Task: estimate the PET-OMAD-S (machine-learned potential) result for chalcopyrite SnMgAs$_2$.
Answer: ΔH$_f$ -0.27 eV/atom

Q: What does PBEsol give for AlRu$_4$Ta$_2$Ti in P4/mmm?
A: The ΔH$_f$ is -0.60 eV/atom.

Task: estimate the r²SCAN+rVV10 result for NiPt$_2$Ti$_3$Si$_3$ in Imm2.
Answer: ΔH$_f$ -0.95 eV/atom

Task: estimate the TM result for W5S7Se3 in Cm (remark: doubtful: it includes the strain energy of another functional's geometry).
Answer: ΔH$_f$ -0.82 eV/atom

Task: estimate the PET-OMat-S (machine-learned potential) result for Cu$_2$NiPt in I-4m2.
Answer: ΔH$_f$ -0.08 eV/atom

Q: What does optB88-vdW give for W$_3$Si$_5$Ge in C2?
A: The ΔH$_f$ is -0.04 eV/atom.

Task: estimate the PBEsol result for In8Al2As8BiSb in Pm.
Answer: ΔH$_f$ -0.16 eV/atom

Q: What does r²SCAN+SOC give for Pd$_8$SbSe$_2$ in C2/m (remark: doubtful: it includes the strain energy of another functional's geometry)?
A: The ΔH$_f$ is -0.26 eV/atom.